Computed values

[r²SCAN on HSE06 geometries] 3C-SiC, silicon interstitial, 3C stacking, S = 1 center with charge +2, roughly C_3v-symmetric (remark: the ground state is unsure; the cell is far too small for this state): total carbon spin population = 0.47 electrons, total silicon spin population = 1.53 electrons